SrGaNbO5 (space group C2/c) by r²SCAN => ratio of bulk modulus to shear modulus 2.35, compressional wave velocity 6.00 km s⁻¹, transverse speed of sound 3.13 km s⁻¹, average sound speed v_avg 3.50 km s⁻¹, Debye temperature (Θ_D) 436 K, minimum lattice thermal conductivity 1.2 W m⁻¹ K⁻¹
IrMo4Nb5 (space group P4/mmm) by r²SCAN (remark: metallic, and in good metals electrons carry most of the heat) => ratio of bulk modulus to shear modulus 2.94, compressional wave velocity 5.71 km s⁻¹, transverse speed of sound 2.76 km s⁻¹, average sound speed v_avg 3.11 km s⁻¹, Debye temperature (Θ_D) 362 K, minimum lattice thermal conductivity 0.96 W m⁻¹ K⁻¹
Au2Sn3Sr3 (space group Cmcm) by r²SCAN (remark: metallic, and in good metals electrons carry most of the heat) => ratio of bulk modulus to shear modulus 1.69, compressional wave velocity 3.49 km s⁻¹, transverse speed of sound 2.01 km s⁻¹, average sound speed v_avg 2.23 km s⁻¹, Debye temperature (Θ_D) 218 K, minimum lattice thermal conductivity 0.45 W m⁻¹ K⁻¹
Ni3P2Sc (space group C2/m) by r²SCAN (remark: metallic, and in good metals electrons carry most of the heat) => ratio of bulk modulus to shear modulus 2.16, compressional wave velocity 6.85 km s⁻¹, transverse speed of sound 3.66 km s⁻¹, average sound speed v_avg 4.09 km s⁻¹, Debye temperature (Θ_D) 525 K, minimum lattice thermal conductivity 1.5 W m⁻¹ K⁻¹